formula	case	theory	²⁷Al quadrupolar coupling constant [MHz]	Voronoi spin population of the atom [electrons]
w-aluminum nitride	Ti_{Al}-Hᵢ, charge -1, spin 1/2, about Cs symmetry, nucleus: Al with 4 N at 1.85 to 1.91 Å, 3.22 Å from the atom with the most spin	r2SCAN on HSE06 geometries	-4.10	0.006